Computed values

Calculations on B1 ScP with GAM yield a bulk modulus B of 92 GPa.

With DFT-PBEsol, we obtain for Zr4Pd4Cu4Ga2AlIn (space group I-42m) a V/N of 15.8 A^3/atom.

With PET-MAD-S 1.6 (machine-learned potential), we obtain for Ta4Nb7 (space group P-1) (-1% (001) biaxial strain) a strain energy of 1.154 meV/atom and an average in-plane normal stress (+ tensile, − compressive) of -0.999 GPa.

With DFT-HSE06, we obtain for Si6C5Sn (space group P3m1) (external pressure of 0.5 GPa) a near-Fermi-level density of states (DOS, window half-width ≈ 0.4 eV) of 0.175 states/eV per atom.